CaY2PtO6 (P21/c, #14) | r²SCAN | electron mass parallel to the b-axis 1.5 mₑ | electron effective mass me* along the a direction 3.1 mₑ | electron effective mass perpendicular to the ab plane 16 mₑ
C12H19Cl3O2 (P21, #4) | r2SCAN+rVV10 | electron mass parallel to the b-axis 5.5 mₑ | electron effective mass me* along the a direction 16 mₑ
GeH3Cl (Cmc21, #36) | r2SCAN+rVV10 | effective electron mass in the c direction 0.54 mₑ | electron mass parallel to the b-axis 0.56 mₑ | electron effective mass me* along the a direction 0.62 mₑ
Na5H29I2O24 (P-1, #2) | r2SCAN+rVV10 | electron effective mass at 2° from the c axis 1.1 mₑ | effective mass of electrons normal to the (010) plane 1.6 mₑ | me* at 9° from a 2.2 mₑ
PbLa2Br2 (R-3m, #166) | r2SCAN+rVV10 | electron eff. mass (ab plane) 0.32 mₑ | effective electron mass in the c direction 1.8 mₑ
TiVO4 (C2/m, #12) | r2SCAN+U | electron mass parallel to the b-axis 7.3 mₑ | conduction-band effective mass 25° off the bc-plane normal 10 mₑ | electron effective mass at 25° from the c axis 16 mₑ
ZnInVF6 (C2, #5) | r2SCAN+U | electron effective mass along an axis tilted 5 degrees from [101] 10 mₑ
MgWO4 (C2/c, #15) | r2SCAN+rVV10 | me* at 8° from a 1.4 mₑ | electron mass 8° off the ab-plane normal 3.0 mₑ | electron mass parallel to the b-axis 3.0 mₑ
C4H6N6O3 (C2/c, #15) | r2SCAN+rVV10 | me* at 11° from a 22 mₑ | electron mass parallel to the b-axis 34 mₑ
C16H12Cl2O4 (P-1, #2) | r2SCAN+rVV10 | conduction-band effective mass 2° off the bc-plane normal 4.1 mₑ | effective mass of electrons at an angle of 16° to the crystallographic b axis 12 mₑ | electron mass 18° off the ab-plane normal 23 mₑ
Bi2CoTiO6 (Pm, #6) | r2SCAN+U | electron effective mass at 6° from the c axis 0.38 mₑ | electron mass parallel to the b-axis 0.40 mₑ | conduction-band effective mass 6° off the bc-plane normal 0.43 mₑ
NbVO5 (P21/c, #14) | r²SCAN | electron effective mass at 15° from the c axis 0.70 mₑ | conduction-band effective mass 15° off the bc-plane normal 0.82 mₑ | electron mass parallel to the b-axis 1.1 mₑ
ordered Rb1.5K0.5UTe3 (C2/m, #12) | r2SCAN+rVV10 | electron mass parallel to the b-axis 3.2 mₑ
BaAl2O(BO3)2 (R32, #155) | r²SCAN | electron eff. mass (ab plane) 0.56 mₑ | effective electron mass in the c direction 0.53 mₑ
monoclinic TiBr4 | r2SCAN+rVV10 | electron mass parallel to the b-axis 8.6 mₑ | me* at 5° from a 10 mₑ | electron mass 5° off the ab-plane normal 39 mₑ
HfTiO4 (P-1) | r²SCAN | electron effective mass at 15° from the normal to the ac plane 4.9 mₑ | electron mass 44° off the ab-plane normal 6.4 mₑ | me* at 43° from a 11 mₑ
EuHBr (P4/nmm, #129) | r²SCAN | electron eff. mass (ab plane) 0.48 mₑ | effective electron mass in the c direction 1.4 mₑ
Cs3NdPm2S6 (C2/m) | r2SCAN+rVV10 | electron effective mass me* along the a direction 0.46 mₑ | electron mass parallel to the b-axis 0.46 mₑ | electron effective mass perpendicular to the ab plane 0.60 mₑ
LiSr3FeO6 (R-3c, #167) | r2SCAN+U | electron eff. mass (ab plane) 5.8 mₑ | effective electron mass in the c direction 6.1 mₑ
C14H18Cl2N2O2 (P-1, #2) | r2SCAN+rVV10 | electron effective mass along an axis tilted 17 degrees from [110] 1.7 mₑ | me* at 20° from a 2.5 mₑ | electron effective mass perpendicular to the ab plane 48 mₑ
BaGa2PaBr8 (P2/m, #10) | r2SCAN+rVV10 | electron mass parallel to the b-axis 4.8 mₑ | electron effective mass along an axis tilted 2 degrees from [10−1] 8.9 mₑ
BaLaCoO4 (P212121, #19) | r2SCAN+U | electron effective mass me* along the a direction 10 mₑ | electron mass parallel to the b-axis 30 mₑ | effective electron mass in the c direction 35 mₑ
UO2Cl2 (Pnma, #62) | r²SCAN | electron mass parallel to the b-axis 9.3 mₑ
C15H15AsMoO3Si (P-1, #2) | r2SCAN+rVV10 | electron effective mass me* along the a direction 4.2 mₑ
FrAl5S8 (C2/m, #12) | r²SCAN | electron mass 16° off the ab-plane normal 0.52 mₑ | electron mass parallel to the b-axis 0.61 mₑ | me* at 16° from a 0.85 mₑ
Sr4Bi2S (Cmce, #64) | r2SCAN+rVV10 | effective electron mass in the c direction 0.13 mₑ | electron mass parallel to the b-axis 0.17 mₑ | electron effective mass me* along the a direction 0.17 mₑ
Li8Sb2Te (Immm, #71) | r²SCAN | electron effective mass me* along the a direction 0.31 mₑ | effective electron mass in the c direction 0.32 mₑ | electron mass parallel to the b-axis 0.82 mₑ
BaAgCuS2 (Cmme, #67) | r²SCAN | effective electron mass in the c direction 0.35 mₑ | electron effective mass me* along the a direction 0.42 mₑ | electron mass parallel to the b-axis 16 mₑ
AcCrPoO6 (P-31c) | r²SCAN | electron eff. mass (ab plane) 2.2 mₑ | effective electron mass in the c direction 2.4 mₑ
Na3Sr2NpO6 (C2/m) | r²SCAN | me* at 3° from a 9.8 mₑ | electron mass parallel to the b-axis 16 mₑ
LiFeGeO4 (Imma, #74) | r2SCAN+U | electron mass parallel to the b-axis 1.0 mₑ | electron effective mass me* along the a direction 21 mₑ | effective electron mass in the c direction 29 mₑ
C30H22N4O8 (P-1, #2) | r2SCAN+rVV10 | electron effective mass at 6° from the normal to the ac plane 12 mₑ | electron effective mass at 6° from the c axis 13 mₑ